Simulation summary

rev-vdW-DF2 run on the reaction Ti(NH2)* → Ti* + NH2* on N/Ti-terminated TiN(100) finished: d_TS(Ti-N), breaking bond = 4.30 Å, ν‡ (magnitude of the imaginary frequency, fixed slab) = 89 cm⁻¹, net Bader charge of the adsorbate at the transition state = 0.17 e, E_ZPE(TS) − E_ZPE(IS) = -0.01 eV
RPBE ΔSCF on r2SCAN+rVV10 geometries run on uncovered (111) face of iridium, C atom (in C2H6ClSi; bonded to 3 H and Si; one of 2 alike) of reacted SiMe2Cl2 (split into C2H6ClSi (on Ir) and Cl (on Ir)), surface coverage 0.98 nm⁻² (remark: its lab check passed, but had no case like this; other products may be lower) finished: C 1s XPS peak position on a Fermi-referenced binding-energy scale calibrated with one measured line = 283.49 eV